DFT results

## Na4PbGe2S6 (C2)
r2SCAN results
electron effective mass along [010]: 0.44 m_0
electron effective mass along [100]: 0.46 m_0
electron effective mass perpendicular to the ab plane: 1.6 m_0

## K₃Pr₂HoO₆ (C2/m, monoclinic)
r2SCAN results
effective mass of electrons at an angle of 5° to [101]: 0.68 m_0
electron effective mass along [010]: 0.73 m_0
effective mass of electrons at an angle of 8° to [10−1]: 0.79 m_0